Calculated properties

one Cl atom adsorbed on the Ta-terminated side of a clean θ-TaN(0001) slab
functional: RPBE
remark: not checked against measurements
energy of adsorption from the free atom (negative for stable adsorption): -4.442 eV

additional Cl atom in a-Mo₂C, in one cell, at the highest saddle of the easiest endless path, with nearby atoms Mo 2.25, Mo 2.30, Mo 2.32, Mo 2.38, C 2.56, Mo 2.72, Mo 2.86 Å away, without zero-point energy
functional: PBEsol on rescaled r2SCAN geometries
remark: not checked against measurements; for H in metallic glasses such barriers are mostly above the measured ones; a learned potential made the glass
E_a for permeation from Cl₂(g) per atom: 3.57 eV

amorphous In-Ga-Zn oxide (In:Ga:Zn = 2:3:1), O atom (neighbours Ga at 1.83 Å (which has 4 O), Ga at 1.94 Å (5 O), Zn at 2.25 Å (5 O), In at 2.38 Å (6 O); 2.39 Å from the defect) at an O vacancy (charge +2; the missing O was bonded to 2 Ga and 1 Zn; nearest metals Zn at 1.6 Å, Ga at 2.4 Å, Ga at 2.7 Å, Zn at 3.5 Å and Ga at 3.5 Å)
functional: LAK with a full core hole on r2SCAN geometries
remark: such values missed their lab check; a learned potential made the glass
O K-edge absorption onset shift relative to the same atom without the defect: 0.08 eV
shift of the intensity-weighted mean energy of the O K-edge absorption vs. the same atom with the defect absent: -0.36 eV

hydroxylated monoclinic HfO2(-111), with 2.3 terminal OH and 2.3 bridging OH per nm², Cl atom (bonded to Ta, and to Hf of the surface; Cl-Ta 2.53 Å, Cl-surface Hf 2.89 Å) of intact adsorbed TaCl5, coverage 0.76 per nm²
functional: r2SCAN ΔSCF on r2SCAN+rVV10 geometries
remark: not checked against measurements; a bond of the surface opens
Cl 2p3/2 core-level shift vs. the mean of the 5 Cl atoms bonded to Ta in gas-phase TaCl₅: -2.17 eV
initial-state contribution to the Cl 2p3/2 core-level shift relative to Cl bonded to Ta in gaseous TaCl₅, a mean over 5 such atoms: -1.07 eV
final-state part of the Cl 2p3/2 XPS binding-energy shift relative to Cl bonded to Ta in isolated TaCl₅, mean over 5 such atoms: -1.10 eV

MgZnSe2 [P-4m2], Er on Zn's site, an ordered alloy
functional: DD-RSH-CAM
remark: a further charge may be stable; this method missed its lab check
q_min (lowest stable charge state): -1 e

In-Ga-Zn oxide (amorphous, 1:1:2 metal atomic ratio), O atom (bonded to 1 In and 3 Zn; 3.90 Å from the defect) at interstitial H (charge +1; as a hydroxyl; nearest metals Zn at 2.5 Å, Zn at 2.5 Å, In at 2.7 Å, In at 2.7 Å and In at 2.7 Å)
functional: LAK on r2SCAN geometries
remark: such values missed their lab check; a learned potential made the glass; includes a lasting rearrangement of the glass
NQCC C_Q for ¹⁷O: -2.46 MHz

a-Si:H (10% H, H₁₂Si₁₀₈ cell), reaction Si-Si + HCl → Si-Cl + H-Si of one molecule with one Si-Si bond, single site chosen for low TS energy: bond length 2.29 Å, attacked Si bound to 4 Si, leaving Si bound to 4 Si at 62°, 111° and 138° to the reacting bond
functional: PBE0-D3(BJ) on r2SCAN+rVV10 geometries
remark: barely checked against measurements; a learned potential made the glass; some cells of the glass have a lower form; probably about 0.2 eV too low, to judge by coupled cluster on molecules; the attacked bond doesn't fully break
transition-state energy relative to the gas-phase molecule and pristine glass: -0.07 eV

beta-trisilicon tetranitride [P6₃/m], defect pair of a missing nitrogen atom and a carbon-for-nitrogen substitution, N sites: CN = 3 to Si, d_avg = 1.73 Å, and CN = 3 to Si, d_avg = 1.74 Å, M = 1 μB (q = +1), 0 μB (q = 0), metastable at q = +1
functional: HSE06 hybrid DFT
remark: one charge is never the lowest (negative U)
charge-state transition level (+1/0) referenced to the VBM: 0.99 eV
charge-state transition level (+1/0) under the CBM: 4.78 eV

gallium mononitride (GaN), tungsten-for-gallium substitution, charge +2, spin 1/2, about Cs symmetry, nucleus: Ga with 4 N at 1.92 to 2.01 Å, 3.23 Å from the atom with the most spin
functional: HSE06 hybrid DFT
⁶⁹Ga quadrupole coupling constant: 24.9 MHz
EFG asymmetry parameter η: 0.38
integrated spin magnetization in the atom's Voronoi volume: 0.015 electrons
net s-electron spin within the atom's projector augmented-wave sphere: 0.007 electrons
N_p↑ − N_p↓ in the atom's PAW sphere: 0.010 electrons
d contribution to the site's PAW-sphere spin magnetisation: 0.002 electrons

H₃PO₄-promoted Si–N hydrolysis of the silicon nitride model cluster Si(NH₂)F₂-N(SiH₃)₂ in water, 3 additional explicit water molecules, 1 M etchant, associative mechanism
functional: ωB97M-V/C-PCM//B3LYP-D4
remark: this method missed its lab check
G_rel of the 1st TS (forming Si–O bond, 25 °C, zero at separated reactants): 36.5 kJ/mol

HF-assisted oxidation by H₂O₂ in water of the Si-Ge bond in a Si(GeH₃)₂(OH)-GeH₃ cluster representing SiGe, 3 extra waters included explicitly, relative to the preassociated etchant at 1 M, multistep oxidation path
functional: ωB97M-V/SMD//B3LYP-D4
remark: this method missed its lab check; a structure keeps a stray imaginary mode
ΔG(TS2) vs. separated reactants, Ge–O bond forming, Si–Ge and O–O bonds breaking, 4 H transfers, T = 25 °C: 93.1 kJ/mol

aqueous conversion of [Y(C6H4O2)2(H2O)4]⁻ (dodecahedral, singlet, ligand bound by 4 phenolic O) to [Y(C6H4O2)2(H2O)5]⁻ (dodecahedral, singlet, ligand bound by 3 phenolic O), balanced by liquid water; ligand, in any protonation state: catecholate
functional: ωB97M-V/SMD//B3LYP-D4 with 12 explicit outer waters and a learned potential's vibrations
remark: not checked against measurements; unsure by about 10 kJ/mol
standard Gibbs energy change (ΔG°, 25 °C): 18.0 kJ/mol